Simulation summary

[r2SCAN] La8Ga2Ge (space group C2/m): Ga 4p electron count per atom (filled states) = 2.1, occupied Ga 4p band center relative to the Fermi level = -1.34 eV, Ge 4s electron count per atom (filled states) = 1.3, occupied Ge 4s band center relative to the Fermi level = -8.14 eV, Ge 4p electron count per atom (filled states) = 2.8, occupied Ge 4p band center relative to the Fermi level = -2.09 eV
[r2SCAN] Mg2Cu2Al3 (space group C2/m): Im ε_inter at ħω = 0.5 eV = 42, Im ε_inter at ħω = 0.75 eV = 45, Im ε_inter at ħω = 1 eV = 38, Im ε_inter at ħω = 1.25 eV = 29, Im ε_inter at ħω = 1.5 eV = 29, Im ε_inter at ħω = 2 eV = 28
[r2SCAN] Sr2RhIrO8 (space group P-1): elastic constant C45 = 5.2 GPa, elastic constant C46 = -5.5 GPa, elastic constant C56 = 9.5 GPa
[r2SCAN] ScRu2B3 (space group Cmcm): spectral reflectance R(λ) at 450 nm = 53 %, spectral reflectance R(λ) at 550 nm = 53 %, spectral reflectance R(λ) at 633 nm = 50 %, spectral reflectance R(λ) at 650 nm = 49 %
[r2SCAN] CaRu3B2 (space group P6/mmm): σ_abs/V for a small spherical nanoparticle in water at λ = 400–700 nm = 21 μm²/μm³, σ_abs/V for a small spherical nanoparticle in water at λ = 700–1350 nm = 5.1 μm²/μm³
[r2SCAN] Eu2ZnCoO2S2 (space group P3m1): μ_0M_s = 0.90 T, spin polarization P at the Fermi energy = 100 %
[r2SCAN] Ti2AuO (space group Cmcm): ρλ figure of merit along the worst transport axis = 48.5 ×10⁻¹⁶ Ω m²
[r2SCAN+rVV10] RbLiMnSe2 (space group I-4m2): maximum spin moment within an atomic sphere = 4.18 μB
[r2SCAN+rVV10] ReCl6 (space group R-3): CIELAB lightness L* = 68, CIELAB red-green coordinate a* = -7, yellowness (b*) = 4, CIELAB chroma = 8
[r2SCAN] SrV2O6 (strontium metavanadate) (space group P-31m): density of states effective mass for electrons = 7.1 m_e, effective DOS Nc (T = 300 K) = 4.7e+20 per cm³, E_CB2 − E_CB1 = 0.58 eV, hole eff. mass = 1.6 m_e, hole DOS effective mass = 2.0 m_e, 300 K effective density of valence-band states NV = 6.9e+19 per cm³
[r2SCAN] Rh4GaGe3 (space group R3): average partial charge on rhodium by Bader partitioning = -0.46 e, average partial charge on gallium by Bader partitioning = 0.62 e, average partial charge on germanium by Bader partitioning = 0.41 e
[r2SCAN+rVV10 shifted to the HSE06 gap] FrSmZnSe3 (space group Cmcm): refractive index n along [100] at λ = 589 nm = 2.50, refractive index nb at 589 nm = 2.36, refractive index nc at 589 nm = 2.50
[r2SCAN] Ce2Rh2Tl (space group P4/mbm): Bader volume averaged over Ce sites = 19.6 Å3, Bader volume averaged over Rh sites = 21.7 Å3, Bader volume averaged over Tl sites = 26.2 Å3
[r2SCAN] PtGaSi (space group F-43m): Pt 5d electron count per atom (filled states) = 8.9, occupied Pt 5d band center relative to the Fermi level = -4.50 eV, Ga 4s electron count per atom (filled states) = 1.1, occupied Ga 4s band center relative to the Fermi level = -7.03 eV, Ga 4p electron count per atom (filled states) = 2.1, occupied Ga 4p band center relative to the Fermi level = -4.47 eV
[r2SCAN] Rh7Ir (space group Fm-3m): E_form = -0.01 eV atom⁻¹
[r2SCAN+U] Ba3NpPu2O9 (space group P-3m1): magnetic moment = 0.00 μB per atom